DFT results

[r²SCAN] V₁₂Ga₂NiPd (Fm3̄): ρ = 7.152 g/cm³, average nearest-neighbour interatomic distance = 2.410 Å, a = 9.475 Å, mean interatomic distance between nickel and its 12 nearest neighbouring atoms = 2.591 Å, mean interatomic distance between palladium and its 12 nearest neighbouring atoms = 2.689 Å
[r²SCAN] V₃MnRe₂Co₃Pt₃ (P1̄) (remark: doubtful): ρ = 13.88 g/cm³, average nearest-neighbour interatomic distance = 2.621 Å, a = 5.293 Å, lattice parameter b = 5.310 Å, unit cell dimension c = 6.535 Å, mean interatomic distance between manganese and its 12 nearest neighbouring atoms = 2.676 Å
[HSE06] LaScAs₂Te₂ (Pmn2₁): ρ = 6.456 g/cm³, average nearest-neighbour interatomic distance = 2.850 Å, a = 4.028 Å, lattice parameter b = 7.611 Å, unit cell dimension c = 9.882 Å, mean interatomic distance between scandium and its 9 nearest neighbouring atoms = 3.026 Å
[r²SCAN] Ga₄Al₂PBi₂Sb₃ (P1): ρ = 5.600 g/cm³, average nearest-neighbour interatomic distance = 2.559 Å, a = 7.443 Å, lattice parameter b = 7.445 Å, unit cell dimension c = 8.282 Å, mean interatomic distance between antimony and its 4 nearest neighbouring atoms = 2.664 Å
[r²SCAN] Cu₂HgGeTe₄ (Pmn2₁): ρ = 6.592 g/cm³, average nearest-neighbour interatomic distance = 2.605 Å, a = 8.717 Å, lattice parameter b = 7.401 Å, unit cell dimension c = 7.112 Å, mean interatomic distance between tellurium and its 4 nearest neighbouring atoms = 2.657 Å [observed: Cu2HgGeTe4 (tetragonal, I-42m): density = 6.743 g/cm³ (calculated from X-ray cell)]
[r²SCAN] CaMg₅ZnCu (Imm2): ρ = 2.726 g/cm³, average nearest-neighbour interatomic distance = 2.767 Å, a = 4.108 Å, lattice parameter b = 8.302 Å, unit cell dimension c = 10.38 Å, mean interatomic distance between copper and its 7 nearest neighbouring atoms = 2.728 Å
[r²SCAN] Hf₃TiV₂Ta₄C₁₀ (Pm): ρ = 11.55 g/cm³, average nearest-neighbour interatomic distance = 2.181 Å, a = 5.469 Å, lattice parameter b = 3.151 Å, unit cell dimension c = 12.89 Å, conventional-cell β = 98.22 degrees
[HSE06] Ba₂HgO₃ (C2/c): ρ = 7.386 g/cm³, average nearest-neighbour interatomic distance = 2.329 Å, a = 6.267 Å, lattice parameter b = 11.81 Å, unit cell dimension c = 12.75 Å, conventional-cell β = 94.18 degrees